adsorbate-free β-Si$_3$N$_4$(0001), In atom (bonded to 2 C, and to N of the surface) of intact adsorbed InMe3, θ = 0.67 nm⁻² by r2SCAN ΔSCF on r2SCAN+rVV10 geometries (remark: not checked against measurements; the surface is metastable, as it has a lower form; partly dissociated, with a bond stretched by over 18%; at best metastable, as a reacted form is lower) => ΔBE(In 3d5/2) vs. In bonded to 3 C in InMe3(g) 0.41 eV, initial-state part of the In 3d5/2 shift (relative to In bonded to 3 C in gaseous InMe3) 1.67 eV, final-state (screening) part of the In 3d5/2 shift (relative to In bonded to 3 C in gaseous InMe3) -1.26 eV
HfO2 (Pca21), F on O's site next to N on O's site, in its lowest form at each charge by HSE06 hybrid DFT (remark: not checked against measurements) => ΔV$_{rel}$ (q = +1, E$_F$ = E$_V$) 2.6 Å³, V$_{rel}$ (q = +1, E$_F$ = CBM) 4.1 Å³
supported Pd_4 cluster on bare β-phase Mo$_2$N(001), no reaction with the surface by DFT (PBEsol) (remark: the same calculation in r2SCAN+rVV10 missed its lab check) => energy of the heaped or upright form less the flat-lying form 2.10 eV
aqueous Ge-Si scission with F⁻ as the etching species (GeF$_3$-SiH$_3$ cluster for SiGe), 3 extra explicit H2O, [etchant] = 1 M, associative pathway by PBE0-D3(BJ)/SMD//B3LYP-D4 (remark: this method missed its lab check; ωB97M-V's barriers for Ge and SiGe are far above those from measured etch rates) => ΔG‡(25 °C, largest rise from reactants or any earlier minimum) 150.0 kJ/mol, log10(k$_{Eyring}$/s⁻¹) per bond at 25 °C with 1 mol/L etchant -13.5
CH3 adsorbed on Ru(10-11) by RPBE//rev-vdW-DF2 (remark: the same calculation in rev-vdW-DF2 missed its lab check) => adsorption energy (negative values indicate binding) -1.96 eV, E$_f$ (vs. CH$_4$(g), H$_2$(g)) 0.42 eV
hydroxylated monoclinic ZrO$_2$ ($\bar{1}$11) surface with a bridging OH density of 4.5 nm⁻², reaction Ru(tmm)(CO)3 → Ru(tmm)(CO)2* + CO (Ru(tmm)(CO)3 = tricarbonyl(trimethylenemethane)ruthenium) at a full inhibitor layer of 3-hexyne (bound by hexyne + H* → C6H11*; 3.0 per nm²), less one molecule per cell,, 10 Pa gas pressure, 1.33 nm² cell by transition-state theory on rev-vdW-DF2//r2SCAN+rVV10 (remark: not checked against measurements; an unconfirmed saddle; the reference layer relaxed to a lower form; with estimated vibrations) => log10 k$_{fwd}$ (k$_{fwd}$ in s⁻¹, adsorbed reactant) at 250 °C -6.4
quartz (silica) (P3$_2$21), As at the Si position (As$_\text{Si}$), charge 0, spin 1/2, about C2 symmetry, nucleus: O with 1 Si at 1.63 Å and 1 As at 1.74 Å, 1.74 Å from the atom with the most spin, mean of 2 alike by PBEsol on HSE06 geometries (remark: this charge is never the stable one) => isotropic ¹⁷O HFCC -27.5 MHz, anisotropic ¹⁷O hyperfine coupling constant b (A∥ = a + 2b) -8.03 MHz, ¹⁷O NQCC -7.45 MHz, integrated spin magnetization in the atom's Voronoi volume 0.046 electrons
a-InGaZnO$_4$, In atom (bonded to 5 O; to 6 O without the defect; 2.37 Å from the defect) at an O vacancy (charge +2; the missing O was bonded to 2 In and 2 Zn; nearest metals Zn at 2.2 Å, In at 2.3 Å, In at 2.4 Å, Zn at 2.5 Å and Zn at 3.4 Å) by r2SCAN meta-GGA (remark: such values missed their lab check, which had only other elements; a learned potential made the glass) => ¹¹⁵In quadrupolar coupling constant C_Q -161 MHz, EFG asymmetry parameter η 0.68
W(110) (clean surface), MoO2Cl2 adsorbed on a full inhibitor layer of butanal (bound by butanal → C4H7O* + ½ H2; 4.0 per nm²), less one molecule per cell,, 10 Pa gas pressure, 1.48 nm² cell by transition-state theory on r2SCAN+rVV10 (remark: not checked against measurements; with estimated vibrations) => log10(θ) at adsorption-desorption equilibrium for the intact molecule, 400 °C, reactions ignored 0.0
silicon (Si), Te-Au pair (Te$_\text{Si}$–Au$_\text{Si}$), net magnetization 1 μB (q = 0), 0 μB (q = -1) by HISS (remark: such values missed their lab check) => full width at half maximum of the emission band at 0 K for electron capture at charge 0 0.11 eV, free-to-bound emission linewidth at 0 K (hole capture in charge state -1) 0.12 eV
gaseous RhCl2, name: rhodium dichloride by ωB97M-V//ωB97X-D3(BJ) => energy change of the anion on relaxation from the neutral geometry -0.14 eV
the reaction AlH2* → AlH* + H* on Al/Ir-terminated IrAl(110) by harmonic transition-state theory on r2SCAN+rVV10//rev-vdW-DF2 (remark: the same calculation in rev-vdW-DF2 missed its lab check on barriers) => log10 k$_b$ (s⁻¹ per site, unit coverages) at 300 °C 11.2
SiCl2I2 adsorbed on Si-terminated hexagonal MoSi2(10-11) by optB88-vdW//rev-vdW-DF2 (remark: the same calculation in rev-vdW-DF2 missed its lab check) => adsorption energy (negative values indicate binding) -0.77 eV, E$_{form}$ using HCl, SiH$_4$, HI and H$_2$ gases as references -3.72 eV
amorphous phase of In-Ga-Zn-O with 5:1:6 cation stoichiometry, O atom (neighbours Zn at 1.95 Å (which has 4 O), Zn at 1.98 Å (4 O), Zn at 1.99 Å (3 O), Zn at 2.00 Å (4 O); 2.34 Å from the defect) at an O vacancy (charge 0; the missing O was bonded to 1 In and 3 Zn; nearest metals In at 1.5 Å, Zn at 1.8 Å, Zn at 1.9 Å, Zn at 2.6 Å and Zn at 3.0 Å), spectrum broadened by 1 eV, photon energies calibrated using the experimental ZnO peak by r2SCAN with a full core hole (remark: such values missed their lab check; a learned potential made the glass) => O K-edge absorption onset at a cross section of 0.25 Mb 531.75 eV, centroid energy of the O K-edge absorption spectrum between 528 and 548 eV 538.50 eV, energy position of peak 1 of 2 in the O K-edge X-ray absorption near-edge structure 535.9 eV, absorption peak position E$_{peak}$ at the O K edge (peak 2 of 2) 540.9 eV
a-Ga$_2$O$_3$, O atom (bonded to 3 Ga; 2.76 Å from the defect) at an O vacancy holding two H (charge +2; as one H on metal and a hydroxyl; the missing O was bonded to 4 Ga; nearest metals Ga at 1.8 Å, Ga at 2.1 Å, Ga at 2.2 Å, Ga at 2.4 Å and Ga at 3.3 Å) by HSE06 on r2SCAN geometries (remark: such values missed their lab check; a learned potential made the glass) => C_Q(¹⁷O) 6.94 MHz
amorphous phase of In-Ga-Zn-O with 10:1:1 cation stoichiometry, O atom (bonded to 4 In at 2.12 to 2.40 Å), defect-free quenched configuration #4 by LAK on r2SCAN geometries (remark: such values missed their lab check; a learned potential made the glass) => C_Q(¹⁷O) 2.25 MHz